substitutional Cu on an Ga site with added H near the amorphous Al₂O₃/amorphous InGaZnO₄ interface, 1.9 Å into the amorphous InGaZnO4 from interface 1 by TASK (remark: one site in one model; one charge is only metastable; the glass itself may hold the carrier; the same calculation in HSE06 missed its lab check) -> transition level above valence band of amorphous InGaZnO4 (+1/0) -0.13 eV
O vacancy with added S near the amorphous SiO₂/amorphous InGaZnO₄ interface (model 2), 1.3 Å into the amorphous InGaZnO4 from interface 2 by TASK (remark: one site in one model; the glass itself may hold the carrier; includes a wider rearrangement of the stack; its depth differs with its charge; the same calculation in HSE06 missed its lab check) -> transition level above valence band of amorphous InGaZnO4 (+2/0) 0.93 eV
near-interfacial O_i defect in an a-HfO₂/a-InGaZnO₄ stack, 1.8 Å into the amorphous HfO2 from interface 1, bonded to 3 Hf at charge +2, bonded to 1 Ga + 2 Hf + 1 In at charge -2 by TASK (remark: one site in one model; one charge is only metastable; the defect moves or rebonds away from this site; the same calculation in HSE06 missed its lab check) -> transition level above valence band of amorphous InGaZnO4 (+1/0) -0.13 eV